{"compound": "NaLiTiF₆", "space_group": "P312", "method": "DFT-LDA", "remark": "doubtful", "direction-averaged hole mass mh (harmonic mean) [m_0]": 2.125}
{"compound": "Mg₃Zn₄O₇", "space_group": "Imm2", "system": "lanthanum on the magnesium site (site 2 of 2), 1 out of 6", "method": "PBEsol+D3", "remark": "doubtful: it includes the strain energy of another functional's geometry", "energy of substitution [eV]": 0.01}
{"compound": "Zn₃As₂O₈", "space_group": "P1̄", "lab value": "Zn3As2O8 (phase not stated): density 4.913 g/cm³ (288 K)", "method": "r2SCAN meta-GGA", "mass density [g/cm³]": 4.966, "mean nearest-neighbour (NN) spacing [Å]": 1.759, "cell parameter a [Å]": 5.168, "cell length b [Å]": 5.257, "unit-cell parameter c [Å]": 6.682, "average bond length from As to its 4 closest atoms [Å]": 1.703}
{"compound": "BaMgF4", "space_group": "Cmcm", "system": "(010) surface, 21.6 Å film", "method": "r²SCAN+SOC", "E_vac − E_CBM [eV]": 1.05}
{"compound": "GaAl2N3", "space_group": "Cc", "method": "DFT (PBEsol)", "ΔHf [eV/atom]": -1.16}
{"compound": "Mg₂HgZn₃Te₆", "space_group": "P3m1", "system": "neutral zinc antisite on the magnesium site (site 2 of 2), 36 atoms per supercell", "method": "PBEsol+D3(BJ)", "computed largest energy gap near the Fermi level [eV]": 0.420, "computed HOMO-LUMO gap [eV]": 0.420}
{"compound": "AlB2-type VB2", "space_group": "P6/mmm", "system": "Ga substituting for B, 1 in 16", "method": "optB88-vdW", "remark": "doubtful: it includes the strain energy of another functional's geometry", "energy of substitution [eV]": 4.36}
{"compound": "Zr6FeGa2", "space_group": "P-62m", "system": "neutral N interstitial, 27-atom cell, from the pure elements", "method": "r²SCAN+rVV10", "remark": "doubtful: it includes the strain energy of another functional's geometry", "defect formation enthalpy ΔHf [eV]": -3.09}
{"compound": "PtPd9Bi2", "space_group": "P4/mmm", "system": "Ni substituting for Pd (site 2 of 4), 1 in 18", "method": "BEEF-vdW", "remark": "doubtful: it includes the strain energy of another functional's geometry", "energy of substitution [eV]": 0.68}
{"compound": "tetragonal strontium hafnate", "space_group": "I4/mcm", "system": "indium on the strontium site, 1 out of 8", "method": "r2SCAN meta-GGA", "cell parameter a [Å]": 5.743, "unit-cell parameter c [Å]": 8.260, "average distance from the dopant site to its 8 nearest neighbors [Å]": 2.764, "volumetric strain based on volume per atom [%]": -0.419}
{"compound": "K₂NiCl₄", "space_group": "I4/mmm", "system": "(100) slab, 11.8 Å slab", "method": "HSE06 hybrid DFT", "E_vac − E_CBM [eV]": 3.95}
{"compound": "RhPt₂Al₄", "space_group": "R3̄m", "system": "(0001) slab, 13.7 Å slab", "method": "DFT (PBEsol)", "electronic density of states near the Fermi level (within about 0.2 eV) [states/eV per atom]": 0.129}
{"compound": "Ge7Si4C", "space_group": "Cm", "method": "r2SCAN meta-GGA", "cell parameter a [Å]": 14.25, "cell length b [Å]": 3.814, "unit-cell parameter c [Å]": 9.134}
{"compound": "CdZn₄S₃Te₂", "space_group": "Imm2", "system": "(100) slab, 8.1 Å slab", "method": "r²SCAN+D3(BJ)-ATM", "E_surf [J/m2]": 0.43}
{"compound": "Ti12PtIn3", "space_group": "P4/mmm", "method": "r2SCAN meta-GGA", "cell parameter a [Å]": 4.120, "unit-cell parameter c [Å]": 16.45}
{"compound": "Sc₆Sb₃AsSe₂", "space_group": "C2/m", "system": "(010) slab, 17.7 Å slab", "method": "DFT (PBEsol)", "electronic density of states near the Fermi level (within about 0.2 eV) [states/eV per atom]": 0.410}
{"compound": "copper(I) iodide", "system": "neutral copper-site vacancy in a sheet, 36 atoms per supercell", "method": "optPBE-vdW", "remark": "doubtful", "electron work function [eV]": 5.10}
{"compound": "CoCu₂", "space_group": "I4/mmm", "method": "DFT (PBEsol)", "compression modulus [GPa]": 185}
{"compound": "AgAu₃Hg₄Se₄", "space_group": "P1̄", "method": "HSE06 hybrid DFT", "computed energy gap [eV]": 0.92}
{"compound": "BaPdInSn₂", "space_group": "I4mm", "method": "HISS", "electronic density of states near the Fermi level (within about 0.2 eV) [states/eV per atom]": 0.306}
{"compound": "ZrTi₃O₈", "space_group": "P4̄m2", "system": "neutral titanium-site vacancy (site 1 of 2), vs. pure elements, 48 atoms/cell", "method": "DFT (PBEsol)", "defect formation enthalpy ΔHf [eV]": 16.23}
{"compound": "CaCuIn", "space_group": "P31m", "system": "neutral copper antisite on the indium site, vs. pure elements, 27 atoms/cell", "method": "MACE-MPA-0 (machine-learned potential)", "defect formation enthalpy ΔHf [eV]": 0.91}
{"compound": "chalcopyrite copper aluminum diselenide", "system": "nickel on the copper site, doped with 25% nickel", "method": "v2-sregTM", "total spin magnetic moment of the cell [μB]": 1.004, "maximum local spin moment [μB]": 0.846}
{"compound": "BaB₂VO₆", "space_group": "R3̄", "method": "HSE06 hybrid DFT", "computed HOMO-LUMO gap [eV]": 2.746, "maximum local spin moment [μB]": 0.986}